First-principles data

PBEsol run on Ag2Cu2Al (Imm2, #44), uniaxially strained by -2% along [100] finished: calculated energy gap = 0.00 eV
MACE-MPA-0 (machine-learned potential) run on beta-CuCNS (R3m, #160), uniaxially strained by +1.6% along [11-20] finished: E_strained − E_unstrained = 0.335 meV per atom, σ (uniaxial, tension positive) = 0.376 GPa
r2SCAN run on CaNbS3 (Pm-3m, #221) finished: mean density of states in a window of roughly ±0.2 eV centred on E_F = 0.274 states/eV per atom
PET-OMat-S (machine-learned potential) run on LaAu4Al3 (P4/mmm, #123) finished: E_form = -0.58 eV/atom
SevenNet-0 (machine-learned potential) run on HfVO4 (P4/nmm) finished: lowest Γ-point phonon frequency excluding acoustic modes (imaginary reported as negative) = -161.6 cm-1
r2SCAN run on Hf3NbCN3 (Amm2, #38), -0.5% (001) biaxial strain finished: mean density of states in a window of roughly ±0.2 eV centred on E_F = 0.286 states/eV per atom, E_strained − E_unstrained = 1.243 meV per atom, mean in-plane stress (negative in compression) = -3.439 GPa
r2SCAN run on Y5Cu4Ga (P4/mmm, #123), uniaxially strained by -1.2% along [001] finished: V/N = 21.1 A^3/atom
r2SCAN run on Hf2TaS5Te (P3m1, #156), (0001) biaxial strain, ε_∥ = +1.6%, ε_⊥ = 0 finished: mean density of states in a window of roughly ±0.2 eV centred on E_F = 0.359 states/eV per atom